Computed values

Within r2SCAN+U, CuCo₂O₃(OH) (space group No. 31) is found to have an incompressibility of 168 GPa.
Rb2BeGeTe2Se2 (space group C2/c) was studied in r2SCAN+rVV10, where its incompressibility equals 16 GPa.